First-principles data

crystal & system & theory & remark & σ$_{m}$ at 100 eV [Å²] & σ$_{m}$ at 300 eV [Å²] & σ$_{m}$ at 1000 eV [Å²] & σ$_{m}$ at 3000 eV [Å²] \\
\hline
Ni–Ge pair (neutral atoms, isolated) & lowest electronic state found, classical scattering, repulsive part of the potential, vs. center-of-mass energy & scalar-relativistic PBE0 & not checked against measurements & 3.55 & 2.27 & 1.22 & 0.616 \\